Simulation summary

When full-Heusler AlFe2Ta (Fm-3m, #225) is calculated with DFT-r2SCAN, the length of lattice vector a is 5.866 Å, the ρ is 10.52 g/cm³, the mean nearest-neighbour distance is 2.540 Å, the minimum distance from Ta to its nearest neighbors is 2.540 Å and the distance from tantalum to the furthest atom in its first coordination sphere is 2.540 Å.